RbSm₃F₁₀ (space group Fm3̄m) | r²SCAN | vibrational contribution to the free energy at 50 K 43 meV per atom | vibrational contribution to the free energy at 100 K 40 meV per atom | vibrational contribution to the free energy at 200 K 26 meV per atom | vibrational contribution to the free energy at 298 K 2 meV per atom | vibrational contribution to the free energy at 600 K -113 meV per atom | vibrational contribution to the free energy at 1000 K -323 meV per atom
Ca₃C₃Se (space group P1) | r²SCAN | vibrational contribution to the free energy at 50 K 67 meV per atom | vibrational contribution to the free energy at 100 K 65 meV per atom | vibrational contribution to the free energy at 200 K 52 meV per atom | vibrational contribution to the free energy at 298 K 31 meV per atom | vibrational contribution to the free energy at 600 K -71 meV per atom | vibrational contribution to the free energy at 1000 K -260 meV per atom